Simulation summary

HSE06 on r2SCAN+rVV10 geometries gives strontium and hafnium co-doped zinc blende GaN, 4.17 at.% Sr and 4.17 at.% Hf on the cation sublattice (fully relaxed, single Ga44Sr2Hf2N48 SQS) (remark: this method missed its lab check) a theoretical bandgap (counting any defect levels) of 2.30 eV. r2SCAN+rVV10//rev-vdW-DF2 predicts that the reaction Ru(dmbd)(CO)3* → Ru(dmbd)(CO)2* + CO* on Ru(10-15) precovered with 5.9 O per nm² (1.69 nm² cell, dmbd: 2,3-dimethylbutadiene) (remark: the same calculation in rev-vdW-DF2 missed its lab check on clean surfaces' barriers; the search may have missed a lower arrangement of the layer) has a forward activation barrier from the adsorbed reactant of 0.08 eV and a transition-state energy relative to the gas-phase reactant of -3.76 eV. collision-limit rate theory on ωB97M-V//ωB97X-D3(BJ) predicts that the gas-phase reaction HfH2I2 + H2 → HfH3I + HI (remark: this method missed its lab check on rates; no saddle was found, and the real rate may be far lower) has a log10 per-collision reaction probability (upper bound, 100 °C, high-pressure limit) of -25.3, a log10 per-collision reaction probability (upper bound, 200 °C, high-pressure limit) of -19.8, a log10 per-collision reaction probability (upper bound, 300 °C, high-pressure limit) of -16.3 and a log10 per-collision reaction probability (upper bound, 400 °C, high-pressure limit) of -13.8. r2SCAN ΔSCF gives the (Ca_Hf + Sn_Hf) complex in monoclinic HfO2 [P2_1/c, monoclinic] (charge -2, atom: Sn with 6 O at 1.97 to 2.15 Å, part of the defect) (remark: such values missed their lab check, which had only other elements) a Sn 3d BE shift referenced to the tin-on-hafnium defect with charge 0 of -0.51 eV, an initial-state contribution to the Sn 3d core-level shift relative to substitutional Sn on the Hf site in charge state 0 of -0.54 eV and a Sn 3d XPS shift due to final-state effects (referenced to tin substituting for hafnium in the 0 charge state) of 0.03 eV. r2SCAN gives cubic zinc blende ZnO with Se replacing 8.33% of the anions (Zn48O44Se4 supercell, cell shape and volume relaxed to zero stress) (remark: not checked against measurements) a lattice parameter a of 4.637 Å. DD-r2SCAN predicts that Cr_Al in zinc-blende AlAs (N↑ − N↓ equivalent to 3 μB at q = 0 and 4 μB at q = -1) (remark: such values missed their lab check) has a reorganisation energy λ for q = 0, starting at the q = -1 equilibrium geometry of 0.19 eV, a Huang–Rhys factor in charge state 0, starting from the geometry of charge state -1 of 11, an effective phonon energy ħΩ in charge state 0, along the 0/-1 configuration coordinate of 16 meV, a reorganisation energy λ for q = -1, starting at the q = 0 equilibrium geometry of 0.19 eV, a Huang–Rhys factor in charge state -1, starting from the geometry of charge state 0 of 10 and an effective phonon energy ħΩ in charge state -1, along the 0/-1 configuration coordinate of 16 meV. r2SCAN predicts that the 9 O atoms (those within 4 Å of the defect) at interstitial H (charge -1; as H on metal; nearest metals Ga at 1.6 Å, Zn at 1.7 Å, Zn at 2.7 Å, Ga at 2.7 Å and Ga at 3.2 Å) in amorphous GaZnO_x (Ga/Zn = 1/1) (remark: not checked against measurements; a learned potential made the glass; usually not the lowest form at this charge; includes a lasting rearrangement of the glass; without the cell's charged background, about 0.2 eV higher per unit of positive charge) has an initial-state ⟨EB(defect) − EB(no defect)⟩ for the O 1s level of the same atoms of -0.14 eV. LDA on r2SCAN+rVV10 geometries gives a slab model of the monoclinic ZrO2 (-111) surface (P21/c, free-standing, 6 cation layers) (bare, 1 Ta_Zr and 1 N_O per surface cell of 44 Å², dopants in the cation layer just below the surface) (remark: not checked against measurements) a doping energy with monoclinic TaON as Ta reservoir and monoclinic ZrO2 as product phase of 0.323 eV per Ta and a doping-induced shift of the dopant-side vacuum level relative to the far-side vacuum level of 0.11 eV. LAK with a full core hole on r2SCAN geometries predicts that an O atom (neighbours Ga at 1.82 Å (which has 4 O), Zn at 1.93 Å (4 O), Zn at 1.94 Å (4 O)) in amorphous GaZnO_x (Ga/Zn = 2/1) (defect-free, melt-quenched sample 2, broadened by 1 eV, energy scale aligned to the experimental peak of ZnO) (remark: not checked against measurements; a learned potential made the glass) has an O K-edge absorption intensity at the top of peak 1 of 2 (as a cross section) of 1.21 Mb and an O K-edge XANES peak height (absolute cross section, 2nd of 2 peaks) of 0.40 Mb. r2SCAN on HSE06 geometries predicts that Se_O in β-Ga2O3 (charge +1, spin 1/2, on the O site with 3 Ga at a mean 1.91 Å, about C1 symmetry, nucleus: Ga with 4 O at 1.82 to 1.88 Å, 2.99 Å from the atom with the most spin) (remark: this charge is never the stable one) has a ⁶⁹Ga nuclear quadrupole coupling eQV_zz/h of 16.6 MHz and a Voronoi atomic spin population ρ of -0.002 electrons. PBEsol gives the band of the antisymmetric C-H stretch of CH2 bonded to C and Ir (one mode per cell) at the reacting site after the step Pt(MeCp)Me3 → C9H15Pt* + H* (Pt(MeCp)Me3 dissociates at a C-H bond of the ring's methyl) on bare Ir(111) (1.0 nm² cell) (remark: such values missed their lab check in r2SCAN+rVV10; the product may have lower forms) a harmonic normal-mode frequency of 3067 1/cm. r2SCAN gives an O atom (bonded to 3 Ga; to 2 Ga and 1 Zn without the defect; 1.64 Å from the defect) at an O vacancy with one H 3.9 Å away (charge -1; as H on metal; the missing O was bonded to 2 Ga and 1 Zn; the metals nearest to the vacant site are Ga at 1.3 Å, Ga at 2.1 Å, In at 2.1 Å, Ga at 3.3 Å and Ga at 3.4 Å) in amorphous In-Ga-Zn-O (In:Ga:Zn = 1:2:1) (remark: such values missed their lab check; a learned potential made the glass; metals trap two of the electrons, and in HSE06 such forms are almost never as stable as charge +1) a ¹⁷O C_Q of 6.19 MHz and a quadrupolar asymmetry of 0.57. PBEsol predicts that the band of the C-H stretch of CH bonded to two C and Ru (mixed with the antisymmetric C-H stretch of CH3 bonded to C; one mode per cell) at the reacting site after the step O-H* + Ru(EtCp)(dmpd) → O-Ru(dmpd)* + EtCpH (dmpd = 2,4-dimethylpentadienyl) on α-cristobalite SiO2(101) with a single-silanol density of 4.9 nm⁻² (cell area 1.6 nm²) (remark: such values missed their lab check in r2SCAN+rVV10; the product may have lower forms) has a harmonic normal-mode frequency of 3046 1/cm. PBEsol predicts that an ordered alloy with Cr substituting for 1 of 16 W atoms in W [Im-3m, cubic] (uncharged W15Cr ordered cell, symmetry Pm-3m, pulled along [100] under uniaxial stress) has a true stress at 1% elongation of 3.98 GPa, a true stress at 2.5% elongation of 9.54 GPa, a true stress at 5% elongation of 17.9 GPa, a true stress at 7.5% elongation of 24.4 GPa, a true stress at 10% elongation of 28.2 GPa and a true stress at 12.5% elongation of 28.9 GPa. r2SCAN on r2SCAN+rVV10 geometries gives intact adsorbed Ta(NtBu)(NEt2)3 on amorphous Al2O3 with 7.2 OH per nm² (coverage 0.45 per nm²) (remark: one small patch, and a learned potential made the glass; the surface is metastable, as it has a lower form; at best metastable, as a reacted form is lower) a vacuum-level shift upon adsorption (vs. the adsorbate-free surface) of -0.01 eV. LAK on r2SCAN geometries predicts that an O atom (bonded to 2 In, 1 Ga and 1 Zn; 3.53 Å from the defect) at interstitial H (charge +1; as a hydroxyl; nearest metals Ga at 2.4 Å, In at 2.6 Å, Ga at 2.7 Å, Ga at 2.7 Å and In at 3.2 Å) in amorphous In-Ga-Zn-O (In:Ga:Zn = 3:2:1) (remark: such values missed their lab check; a learned potential made the glass) has a ¹⁷O C_Q of 2.87 MHz. PBEsol + non-self-consistent spin-orbit coupling on rescaled r2SCAN geometries predicts that an isolated 3.9 nm thick (100) slab of PtAl [P2_13, cubic] (thickness: 32 atomic layers, termination on both faces: Al/Pt cut 0.92 Å above the next Al/Pt layer, temperature: 300 K, current direction: less conductive in-plane <100>) (remark: not checked against measurements) has a width-normalized ballistic conductance at ΔEF = -0.2 eV of 13.5 G₀/nm, a width-normalized ballistic conductance at ΔEF = -0.1 eV of 10.2 G₀/nm, a width-normalized ballistic conductance at ΔEF = +0.1 eV of 7.47 G₀/nm and a width-normalized ballistic conductance at ΔEF = +0.2 eV of 7.89 G₀/nm. r2SCAN+rVV10 gives the reaction Ga(CH3)3(g) → Ga(CH3)2* + CH3* (dissociative adsorption) at neighbouring atoms of two dimers in one row (bare Si and bare Si) on otherwise H-saturated Si(001)(2×1) (2.36 nm² surface cell) (remark: this method missed its lab check on barriers; no saddle was found; the barrier from the intact adsorbed state is unknown) a ΔE‡ (from the start of the path) of 0.00 eV. PBE0-D3(BJ)//ωB97X-D3(BJ) gives the gas-phase dissociative electron attachment e⁻ + Hf(OMe)4(SMe2) → Hf(OMe)3(SMe2) + OCH3⁻ (remark: not checked against measurements) a thermochemical reaction threshold ΔE(0 K) of 3.48 eV. harmonic transition-state theory on rev-vdW-DF2 gives the reaction MoCpCl* → MoCl* + (Cp)* on Mo(110) (remark: this method missed its lab check on barriers; an adsorbate's ring lies on the surface, and has nearly left its metal) a log10 k_fwd (s⁻¹) at 200 °C of 7.7, a log10 k_fwd (s⁻¹) at 300 °C of 8.6 and a log10 k_fwd (s⁻¹) at 400 °C of 9.3. r2SCAN on HSE06 geometries predicts that Be on Al's site next to Mg on Al's site in wurtzite AlN [P63mc] (charge -1, spin 1/2, about Cs symmetry) has a combined contribution of all aluminum atoms to the net spin magnetisation of 0.00 electrons, a combined contribution of all beryllium atoms to the net spin magnetisation of -0.01 electrons, a combined contribution of all magnesium atoms to the net spin magnetisation of 0.03 electrons and a combined contribution of all nitrogen atoms to the net spin magnetisation of 0.97 electrons. rev-vdW-DF2 predicts that the reaction SiH2I2* → SiHI2* + H* on Si-terminated IrSi(011) (axes b < a < c) precovered with 2.5 CH2CHCH2 per nm² (surface cell area 1.57 nm²) (remark: this method missed its lab check on clean surfaces' barriers) has a transition-state energy relative to the gas-phase reactant of -0.18 eV. LAK on r2SCAN geometries predicts that an O atom (bonded to 1 In and 2 Ga; 2.50 Å from the defect) at an O vacancy with one H 4.1 Å away (charge -1; as H on metal; the missing O was bonded to 1 In and 2 Ga; the metals nearest to the vacant site are In at 1.6 Å, In at 1.6 Å, In at 2.9 Å, In at 3.2 Å and Ga at 3.5 Å) in amorphous InGaO_x (In/Ga = 2/1) (remark: such values missed their lab check; a learned potential made the glass; metals trap two of the electrons, and in HSE06 such forms are almost never as stable as charge +1) has a ¹⁷O C_Q of 5.61 MHz. transition-state theory on rev-vdW-DF2//r2SCAN+rVV10 gives the reaction Cl* + H* → HCl(g) (recombinative desorption) at two bonded surface atoms (In-Cl and As-H) on otherwise adsorbate-free InAs(110) surface (1.57 nm² surface cell) (remark: r2SCAN+rVV10 missed its lab check on barriers) a log10 k (k in s⁻¹) at 400 °C of 4.8, a log10 k (k in s⁻¹) at 550 °C of 6.3 and a log10 k (k in s⁻¹) at 700 °C of 7.3.